First-principles data

With HSE06 hybrid DFT, we obtain for Se on O's site in α-quartz SiO2 (space group P3221) (charge -1, spin 1/2, about C1 symmetry, nucleus: O with 2 Si at 1.60 to 1.69 Å, 1.69 Å from the atom with the most spin) (remark: this charge is never the stable one) a principal ¹⁷O hyperfine value (smallest in size) of -84.8 MHz, a principal ¹⁷O hyperfine value (middle in size) of -86.8 MHz, a principal ¹⁷O hyperfine value (largest in size) of -138 MHz and a core-polarization part of the isotropic ¹⁷O hyperfine coupling of 12.6 MHz.